* Cd2AlGa6Pd6 (space group R-3, rhombohedral): DFT-PBEsol enthalpy of mixing ΔH_mix from the P-3m1 end members Pd2Ga2Al and Pd2Ga2Cd -3.142 meV/atom